DFT results

one F atom replacing one O atom in amorphous Ga-Zn oxide (Ga:Zn atomic ratio 1:1), averaged over sites by HSE06 (remark: a learned potential made the glass; not checked against measurements) → reaction energy of filling the O vacancy (negative if favourable) (from ½F2, charge 0 when empty and +1 when filled, Fermi level at the conduction band minimum) -3.83 eV, reaction energy of filling the O vacancy (negative if favourable) (from ½F2, charge +2 when empty and +1 when filled, Fermi level at the conduction band minimum) -5.10 eV